Simulation summary

| Crystal | Case | Functional | Remark | Smallest bond length between Al of the adsorbate and Ta of the surface [Å] | Smallest bond length between C of the adsorbate and Ta of the surface [Å] | Smallest bond length between H of the adsorbate and Ta of the surface [Å] | Maximum Al-C bond length within the adsorbate [Å] | Intra-adsorbate C–H bond length [Å] |
|---|---|---|---|---|---|---|---|---|
| Al(CH₃)₃ adsorbed on Al-terminated Al₃Ta(110) precovered with 17.9 Ta per nm² | 1.4 nm² cell | rev-vdW-DF2 | an adsorbed state may be short-lived; it may split as it lands | 2.74 | 2.48 | 2.14 | 2.24 | 1.14 |